First-principles data

r2SCAN ΔSCF on r2SCAN+rVV10 geometries gives a C atom (bonded to 2 H, O and C; one of 4 alike) of intact adsorbed Si(OEt)4 on clean TiN(100) surface (adsorbate coverage of 0.86 per nm²) (remark: not checked against measurements) an initial-state part of the C 1s shift (relative to C bonded to 2 H, O and C in gaseous Si(OEt)4, after adding the adsorbate-free surface's work function) of 0.28 eV. HSE06 on r2SCAN geometries predicts that an O atom (bonded to 1 Ga and 2 Zn at 1.80 to 1.94 Å) in amorphous Ga-Zn mixed oxide with a molar Ga-to-Zn ratio of 1:1 (pristine structure from quench run 6) (remark: such values missed their lab check; a learned potential made the glass; the sign means little, as η is near 1) has a ¹⁷O quadrupolar coupling constant C_Q of 4.04 MHz. HSE06-D3(BJ) on r2SCAN+rVV10 geometries predicts that a PtSSe (Se-Pt-S from the bottom) on PtS2 bilayer in AbC BcA stacking (sites labeled bottom to top, uppercase for anions and lowercase for cations, strained to the same lattice parameter) (remark: not checked against measurements; sensitive to the layer spacing, which this method didn't relax) has an interlayer sliding energy measured from the AbC AbC registry of 42.92 meV per unit cell. HSE06 on r2SCAN geometries gives an O atom (bonded to 2 In and 1 Ga; 3.30 Å from the defect) at an O vacancy (charge +2; the missing O was bonded to 2 In and 1 Ga; nearest metals Ga at 2.2 Å, In at 2.5 Å, Ga at 2.5 Å, In at 2.9 Å and In at 3.5 Å) in amorphous In-Ga oxide (In:Ga = 1:2) (remark: such values missed their lab check; a learned potential made the glass) a ¹⁷O quadrupolar coupling constant C_Q of 3.97 MHz.